First-principles data

Crystal, Space group, Method, Result
Ru4AlSi3, I4/mmm, DFT (r2SCAN), shear elastic modulus 126 GPa; tensile modulus 326 GPa
CaMg3Te4, "P4/mmm, tetragonal", r²SCAN+rVV10, net magnetic moment μ 0.00 μB per atom